DFT results

We ran transition-state theory on rev-vdW-DF2//r2SCAN+rVV10 on the reaction O-[C6H12BO2]* + HfCl4 → O-HfCl3* + [C6H12BO2]Cl at a full inhibitor layer of pinacolborane (bound by HBpin + H* → BC6H12O2* + H2; 3.3 per nm²), less one molecule per cell, on amorphous HfO2 surface with an OH density of 6.7 nm⁻² (1.19 nm² supercell, gas pressure 10 Pa) (remark: not checked against measurements; one patch of a glass that a learned potential made; with estimated vibrations) and found that its log10 of the rate constant of the reaction from the adsorbed state in s⁻¹ (250 °C) is 0.2. We ran transition-state theory on optB88-vdW//r2SCAN+rVV10 on the reaction [C4H9S]* + Mo(NtBu)2(NMe2)2 → NMe2* + [C4H9S]Mo(NtBu)2(NMe2) (Mo(NtBu)2(NMe2)2 = bis(tert-butylimido)bis(dimethylamido)molybdenum) at a full inhibitor layer of butanethiol (bound by BuSH → C4H9S* + ½ H2; 6.1 per nm²), less one molecule per cell, on bare W(110) (1.48 nm² cell, gas at 10 Pa) (remark: not checked against measurements; from a constrained structure, not a true saddle; the reference layer relaxed to a lower form; with estimated vibrations) and found that its log10 of the rate constant of the reaction from the adsorbed state in s⁻¹ (250 °C) is -62.2. When the reaction Ru(tmm)(CO)3 → Ru(tmm)(CO)2* + CO* (Ru(tmm)(CO)3 = tricarbonyl(trimethylenemethane)ruthenium) at a full inhibitor layer of butanoic acid (bound by nPrCOOH → C4H7O2* + ½ H2; 6.1 per nm²) on clean Cu(111) surface (1.48 nm² supercell, gas pressure 10 Pa) is calculated with transition-state theory on rev-vdW-DF2//r2SCAN+rVV10 (remark: not checked against measurements; a higher saddle may lie on the way; a surface atom is drawn up, over an unknown barrier; an unconfirmed saddle; the inhibitors move aside, over an unknown barrier; with estimated vibrations), the log10 of the rate constant of the reaction from the adsorbed state in s⁻¹ (250 °C) is -14.9. When the reaction O-[C10H23Si]* + Hf(NMe2)4 → O-Hf(NMe2)3* + [C10H23Si]NMe2 (Hf(NMe2)4 = tetrakis(dimethylamido)hafnium) at a full inhibitor layer of (dimethylamino)dimethyl(octyl)silane (bound by SiMe2(nOct)(NMe2) + H* → SiC10H23* + C2H7N; 2.8 per nm²) on amorphous SiO2 surface with an OH density of 4.1 nm⁻² (1.45 nm² supercell, gas pressure 10 Pa) is calculated with transition-state theory on HSE06-D3(BJ)//r2SCAN+rVV10 (remark: not checked against measurements; one patch of a glass that a learned potential made; the slab has a lower form; with estimated vibrations), the log10 of the rate constant of the reaction from the adsorbed state in s⁻¹ (250 °C) is -20.3. We ran transition-state theory on rev-vdW-DF2//r2SCAN+rVV10 on the reaction N-H* + MoOCl4 → N-MoCl4(OH)* on NH-terminated TiN(111) (a full NH monolayer on the sites of the next N layer) (0.93 nm² supercell, gas pressure 10 Pa) (remark: this method missed its lab check on sticking probabilities; crowded by its periodic images; the adsorbed molecule is an ion) and found that its log10 of the rate constant of the reaction from the adsorbed state in s⁻¹ (250 °C) is -0.9. When the reaction Ru(C6H6)(chd) → Ru(chd)* + C6H6* (Ru(C6H6)(chd) = (benzene)(1,3-cyclohexadiene)ruthenium) at a full inhibitor layer of bis(dimethylamino)dimethylsilane (bound by SiMe2(NMe2)2 → SiC6H17N2* + ½ H2; 1.9 per nm²) on clean Ru(0001) surface (1.57 nm² supercell, gas pressure 10 Pa) is calculated with transition-state theory on optB88-vdW//r2SCAN+rVV10 (remark: not checked against measurements; from a constrained structure, not a true saddle; the inhibitors move aside, over an unknown barrier; the top may be a constrained point on the way into the layer; with estimated vibrations), the log10 of the rate constant of the reaction from the adsorbed state in s⁻¹ (250 °C) is -0.2.